First-principles data

LAK on r²SCAN geometries predicts that the metal with the most spin at an O vacancy (charge +1) in amorphous InGaZnO4 (cooled at 270 K/ps) (remark: not checked against measurements; a learned potential made the glass; the isotropic part lacks core polarization; such forms are almost never the stable ones; some sites may ionize in a larger cell; some sites aren't minima in HSE06; some sites ionize in HSE06) has an isotropic ⁶⁹Ga hyperfine coupling (mean over 12 sites where that is Ga) of 1614 MHz, an isotropic ⁶⁹Ga hyperfine coupling (lowest of 12 sites where that is Ga) of 913 MHz, an isotropic ⁶⁹Ga hyperfine coupling (highest of 12 sites where that is Ga) of 3119 MHz and a scatter (1σ) of the isotropic ⁶⁹Ga hyperfine coupling (over 12 sites where that is Ga) of 669 MHz.
HSE06 on r²SCAN geometries gives a Ga atom (neighbours O at 1.86, 1.92, 1.95, 1.96 and 2.07 Å; nearest metal Ga at 2.87 Å; 4.39 Å from the defect) at interstitial H (charge 0; as a hydroxyl; nearest metals Ga at 2.1 Å, Ga at 2.4 Å, Ga at 2.6 Å, Ga at 2.9 Å and Ga at 3.4 Å) in amorphous Ga2O3 (remark: not checked against measurements; a learned potential made the glass; this method's Ga and In couplings were 30 to 70% too small in two measured radicals; the isotropic part lacks core polarization; this form is never the stable one in HSE06) an isotropic ⁶⁹Ga hyperfine coupling of 24.6 MHz, a principal ⁶⁹Ga hyperfine value (smallest in size) of 22.9 MHz, a principal ⁶⁹Ga hyperfine value (middle in size) of 24.0 MHz and a principal ⁶⁹Ga hyperfine value (largest in size) of 26.9 MHz.